According to PBEsol, Mn2Li3NaBr4Cl4 (Pm) has a bulk modulus of 22 GPa.
At the PBEsol level, In4CuAg (P4/mmm) shows a bulk modulus of 64 GPa.
At the rev-vdW-DF2 level, GaAuS2 (Ibam) shows a bulk modulus of 30 GPa.
According to rVV10, ReMoS3Se (P2/m) has a bulk modulus of 50 GPa.
According to PET-OMAD-S (machine-learned potential), Sc3RuPd2 (P4/mmm) has a bulk modulus of 121 GPa.
At the rVV10 level, MnAsS4 (C2/m) shows a bulk modulus of 42 GPa.
At the MACE-MPA-0 (machine-learned potential) level, Co4Nb3Ge4 (Immm) shows a bulk modulus of 214 GPa.
At the PBEsol level, CrNb5 (Cmmm) shows a bulk modulus of 190 GPa.
At the PBEsol level, SnPt4Zr4GeSi2 (Pm) shows a bulk modulus of 160 GPa.
According to PBEsol, Mo2Ti (P-3m1) has a bulk modulus of 217 GPa.
According to PET-OMat-S (machine-learned potential), Zr7Hf2 (P-62m) has a bulk modulus of 91 GPa.
According to HISS, GaIr7 (Fm-3m) has a bulk modulus of 380 GPa.